First-principles data

LaCdI5 (space group C2/m); HSE06+D3; net moment: 0.0 μB per atom
trigonal In2AsSeBr (space group P3m1); HSE06; net moment: 0.0 μB per atom
HfTaB2P (space group P3m1); r2SCAN; net moment: 0.0 μB per atom
trigonal LiZrAlSi2 (space group P3m1); r2SCAN; net moment: 0.0 μB per atom
Nb6C3P2Cl2 (space group P-3m1); r2SCAN+rVV10; net moment: 0.0 μB per atom
trigonal LiAgMgS2 (space group P3m1); r2SCAN; net moment: 0.0 μB per atom
orthorhombic LiBi (space group Pnma); r2SCAN+rVV10; net moment: 0.0 μB per atom
monoclinic KLaHf2O6 (space group Cm); r2SCAN; net moment: 0.0 μB per atom
triclinic SrTeO3 (space group P1); BEEF-vdW; net moment: 0.0 μB per atom
NiRhH2 (space group R-3m); PBEsol; net moment: 0.0 μB per atom
tetragonal LiAl3 (space group P4/mmm); r2SCAN; net moment: 0.0 μB per atom
rhombohedral CaMgC3P (space group R-3m); r2SCAN+rVV10; net moment: 0.0 μB per atom
hexagonal LuHS (space group P-6m2); r2SCAN+D4; net moment: 0.0 μB per atom
Na2GeS2 (space group P21/m); r2SCAN; net moment: 0.0 μB per atom
hexagonal WH2 (space group P63mc); r2SCAN; net moment: 0.0 μB per atom
hexagonal RbTaS3 (space group P63mc); r2SCAN+rVV10; net moment: 0.0 μB per atom
monoclinic Ca4IrN3 (space group P21/m); r2SCAN+rVV10; net moment: 0.0 μB per atom
cubic Lu3MgPd4 (space group Im-3m); r2SCAN; net moment: 0.0 μB per atom
Li2In3 (space group P4/nmm); r2SCAN; net moment: 0.0 μB per atom
Ca2ScTaO6 (space group R3); PBEsol; net moment: 0.0 μB per atom
orthorhombic Li5Bi6 (space group Immm); PBE; net moment: 0.0 μB per atom
tetragonal HoPS4 (space group I41/acd); r2SCAN+rVV10 (remark: 4f moments left out); net moment: 0.0 μB per atom
tetragonal Rb4BaAs2Se (space group I4/mcm); r2SCAN+rVV10; net moment: 0.0 μB per atom
hexagonal CsLiWO4 (space group P63); r2SCAN; net moment: 0.0 μB per atom